DFT results

| Crystal | Case | Method | Remark | Result |
|---|---|---|---|---|
| amorphous InGaZnO4 with a low mass density of 4.75 g cm⁻³ | Zn atom (bonded to 4 O at 1.97 to 2.03 Å), sample 4, generated by quenching, no defect introduced | r²SCAN | such values missed their lab check; a learned potential made the glass; the sign means little, as η is near 1 | ⁶⁷Zn C_Q 18.8 MHz; electric field gradient asymmetry parameter 0.99 |
| amorphous phase of In-Ga-Zn-O with 1:1:4 cation stoichiometry | Zn atom (bonded to 4 O at 1.98 to 2.05 Å), sample 4, generated by quenching, no defect introduced | r²SCAN with semicore states | such values missed their lab check; a learned potential made the glass | ⁶⁷Zn C_Q 20.4 MHz |
| amorphous gallium zinc oxide with an atomic Ga:Zn ratio of 1:2 | Zn atom (bonded to 4 O; 2.65 Å from the defect) at interstitial H (charge -1; as a hydroxyl; nearest metals Ga at 2.3 Å, Zn at 2.3 Å, Zn at 2.4 Å, Zn at 2.6 Å and Zn at 2.7 Å) | LAK on r²SCAN geometries | such values missed their lab check; a learned potential made the glass; metals trap two of the electrons, and in HSE06 such forms are almost never as stable as charge +1; includes a lasting rearrangement of the glass | ⁶⁷Zn C_Q 24.3 MHz |
| amorphous In-Ga-Zn oxide (In:Ga:Zn = 2:1:2) | Zn atom (bonded to 4 O; 2.73 Å from the defect) at interstitial H (charge +1; as a hydroxyl; nearest metals In at 2.5 Å, Zn at 2.7 Å, In at 2.8 Å, Ga at 2.9 Å and In at 3.1 Å) | r²SCAN | such values missed their lab check; a learned potential made the glass | ⁶⁷Zn C_Q -23.1 MHz; electric field gradient asymmetry parameter 0.79 |
| amorphous phase of In-Ga-Zn-O with 3:1:1 cation stoichiometry | Zn atom (bonded to 4 O; 3.71 Å from the defect) at an O vacancy holding two H (charge +2; as one H on metal and a hydroxyl; the missing O was bonded to 3 In and 1 Ga; nearest metals Ga at 1.7 Å, In at 2.3 Å, In at 2.6 Å, In at 2.9 Å and In at 3.3 Å) | HSE06 on r²SCAN geometries | such values missed their lab check; a learned potential made the glass | ⁶⁷Zn C_Q 35.8 MHz |
| amorphous indium zinc oxide with an atomic In:Zn ratio of 1:3 | Zn atom (bonded to 4 O; 3.03 Å from the defect) at an O vacancy holding two H (charge +2; as one H on metal and a hydroxyl; the missing O was bonded to 1 In and 3 Zn; nearest metals Zn at 1.9 Å, Zn at 1.9 Å, In at 2.4 Å, Zn at 2.5 Å and Zn at 3.0 Å) | LAK on r²SCAN geometries | such values missed their lab check; a learned potential made the glass | ⁶⁷Zn C_Q 8.4 MHz |
| amorphous phase of In-Ga-Zn-O with 10:1:1 cation stoichiometry | Zn atom (bonded to 4 O; 3.88 Å from the defect) at an O vacancy (charge +2; the missing O was bonded to 3 In; nearest metals In at 1.9 Å, In at 2.2 Å, In at 2.6 Å, In at 3.5 Å and In at 3.7 Å) | r²SCAN | such values missed their lab check; a learned potential made the glass; the structure isn't a minimum in HSE06; includes a lasting rearrangement of the glass | ⁶⁷Zn C_Q 22.6 MHz; electric field gradient asymmetry parameter 0.32 |
| amorphous phase of In-Ga-Zn-O with 2:1:1 cation stoichiometry | Zn atom (bonded to 4 O; 3.73 Å from the defect) at an O vacancy (charge 0; the missing O was bonded to 1 In, 1 Ga and 1 Zn; nearest metals Zn at 1.5 Å, Ga at 1.7 Å, In at 2.1 Å, Ga at 2.9 Å and Zn at 3.5 Å) | r²SCAN | such values missed their lab check; a learned potential made the glass | ⁶⁷Zn C_Q 27.7 MHz; electric field gradient asymmetry parameter 0.74 |